Simulation summary

* amorphous SiO2 with 4.1 OH per nm², reaction MoF6 → MoF5* + F* at a full inhibitor layer of bis(dimethylamino)dimethylsilane (bound by SiMe2(NMe2)2 + H* → SiC4H12N* + C2H7N; 2.1 per nm²), 1.45 nm² cell, gas at 10 Pa: transition-state theory on HSE06-D3(BJ)//r²SCAN+rVV10 (remark: not checked against measurements; a product has no bond to the surface, and might desorb; its electronic state is in doubt; one patch of a glass that a learned potential made; the product can fall back, so it assumes a further step that takes 1 s; the slab has a lower form; with estimated vibrations) log10 of the net rate per site in s⁻¹ at 250 °C, ignoring competing reactions -14.5, log10 of the net rate per site in s⁻¹ at 400 °C, ignoring competing reactions -11.4, log10 of the net rate per site in s⁻¹ at 550 °C, ignoring competing reactions -9.5
* transition state for H₂O + Si(CH₃)(OSiH₃)₃ → CH₄ + Si(OH)(OSiH₃)₃ in the gas phase, singlet path; second reactant: a molecular model of a methyl; surface modeled: a low-k organosilicate: ωB97X-D3(BJ) imaginary frequency magnitude 1227 1/cm, hydrogen–silicon interatomic distance for the additional bond joining the reactants 1.80 Å, Mayer bond index of the additional H–Si bond joining the two reactants 0.17, Hirshfeld charge of the first reactant fragment 0.04 e
* wurtzite GaN with 25% Sc on the cation sublattice, uniform switching path through layered-hexagonal, (0001) film, ε_biax = -2%, one quasirandom Ga₃₆Sc₁₂N₄₈ cell: HSE06 on r²SCAN+rVV10 geometries theoretical bandgap (at the transition state) 3.45 eV
* reaction Rh(cyclo[CH2CHCHCHCHCH])(EtCp)* → Rh(EtCp)* + cyclo[CH2CHCHCHCHCH]* on Rh(111): rev-vdW-DF2 (remark: this method missed its lab check; an earlier saddle may be higher) ETS − EIS, with the adsorbed reactant as initial state 0.61 eV
* gaseous SiH2(iPr), name: dihydrido(isopropyl)silicon: ωB97M-V//ωB97X-D3(BJ) (remark: not checked against measurements) ionization energy without geometry relaxation 7.85 eV, adiabatic IE 6.81 eV, vertical EA 0.77 eV, first VDE of the corresponding monoanion 1.78 eV
* clean tungsten (110) surface, reaction [C2H6N]* + AlMe2(OiPr) → Me* + [C2H6N]AlMe(OiPr) (AlMe2(OiPr) = isopropoxodimethylaluminium) at a full inhibitor layer of bis(dimethylamino)dimethylsilane (bound by SiMe2(NMe2)2 → SiC4H12N* + C2H6N*; 1.3 per nm²), in-plane cell area 1.48 nm², pressure of the gas 10 Pa: transition-state theory on r²SCAN+rVV10 (remark: not checked against measurements; from a constrained structure, not a true saddle; the top may be a constrained point on the way into the layer; with estimated vibrations) log10 of the first-order pre-exponential factor for reaction of the adsorbed species in s⁻¹ at 250 °C 12.1, log10 of the forward rate constant from the adsorbed state (s⁻¹) at 250 °C -0.4
* F-terminated Si(100)-(2×1), one F per dimer atom, etch step (*Si)2(*SiF)Si• + IF5(g) → (*Si)2(*SiF)SiF + IF4(g) (the dangling bond taking F from IF5), lateral cell area of 1.18 nm²: HSE06-D3(BJ)//r²SCAN+rVV10 with a CCSD(T) cluster correction (remark: not checked against measurements) binding energy of the reactant on the surface before reaction (negative if bound) -0.49 eV, energy of reaction between the separated reactants and the separated products -1.60 eV, energy of reaction from the isolated reactants to the adsorbed products, without desorption -2.05 eV, product desorption energy 0.45 eV
* V_O containing one H in amorphous In_1Ga_1Zn_2O_x, mean value over the sites: HSE06 hybrid DFT (remark: a learned potential made the glass; not checked against measurements; leaves out levels buried in the valence band, so may be too shallow; some of its traps are shallow in r2SCAN, and may ionise in a larger cell) filled KS defect level vs. CBM, q = -1 -0.92 eV
* adsorbed layer of Cl atoms on Al/Co-terminated CoAl(110), simulation cell of 0.91 nm² in the surface plane: rev-vdW-DF2 (remark: not checked against measurements; at best metastable in rev-vdW-DF2) integral formation energy per adsorbate at 13.2 nm⁻², referred to gaseous Cl₂ -1.41 eV
* bare Mo(110), C atom (in C2H5; bonded to 3 H and C, and to Mo of the surface) of reacted GaEt3 (split into C4H10Ga (on Mo) and C2H5 (on Mo)), coverage 0.89 per nm²: r²SCAN+rVV10 (remark: other products may be lower) shortest C–H bond length 1.09 Å, longest C–H bond length 1.15 Å, carbon–carbon bond length 1.52 Å, length of the C-Mo bond to the substrate 2.53 Å, vertical position with respect to the top non-H surface atom prior to adsorption 2.6 Å
* InN: DFT (PBEsol) (remark: the host's gap nearly or wholly closes in this functional) smallest eigenvalue of the on-site force-constant matrix of In 13.5 eV/Å², on-site force constant of In along the intermediate principal axis 14.2 eV/Å², on-site IFC of In (stiffest axis) 14.2 eV/Å²
* InGaZnO4 [P2/m], Al on Zn's site next to N on O's site, Ga and Zn ordered in rows, charge +1, spin 1/2, on the O site with 2 Ga and 2 Zn at a mean 2.03 Å, about Cs symmetry, nucleus: Ga with 4 O at 1.87 to 2.17 Å and 1 N at 1.96 Å, 1.96 Å from the atom with the most spin, mean of 2 alike: HSE06 hybrid DFT (remark: the isotropic part lacks core polarization) ⁶⁹Ga A-tensor eigenvalue of least magnitude -107 MHz, ⁶⁹Ga A-tensor eigenvalue of intermediate magnitude -109 MHz, principal value of A(⁶⁹Ga) with the greatest magnitude -113 MHz
* interstitial C at the Σ5 (310)[001] symmetric tilt grain boundary in fluorite NiSi2, one solute atom per 0.92 nm²: r2SCAN meta-GGA (remark: not checked against measurements) E_seg,min (bulk interstitial reference in NiSi₂, negative = bound) -2.35 eV
* pristine (0001) facet of α-phase Al₂O₃, surface Al atom (bonded to 3 O, and to F of the adsorbate; 0.3 Å above the adsorbate-free surface's top heavy atom) beside intact adsorbed MoF6, coverage = 0.73/nm2: HSE06 ΔSCF on r²SCAN+rVV10 geometries (remark: its lab check passed, but had no case like this; partly dissociated, with a bond stretched by over 18%; at best metastable, as a reacted form is lower; a bond of the surface opens) Al 2p3/2 binding energy shift relative to the substrate peak 0.05 eV
* gaseous Al(iPr-amd)(CH3)2, iPr-amd: N,N'-diisopropylacetamidinate: ωB97X-D3(BJ) magnitude of the dipole moment 3.86 D
* B13C2 [R-3m], r2SCAN structure: LAK + Boltzmann transport with a constant mean free path (remark: the same calculation in r2SCAN missed its lab check) initial slope dρ_H/dB of the ordinary Hall resistivity for B ∥ a at 295 K (negative if electron-like) 1.25 ×10⁻¹⁰ m³/C, initial slope dρ_H/dB of the ordinary Hall resistivity at 295 K for B ∥ c (negative if electron-like) 2.09 ×10⁻¹⁰ m³/C, 295 K ordinary Hall coeff. (low field, avg. over directions, − for electrons, + for holes) 1.53 ×10⁻¹⁰ m³/C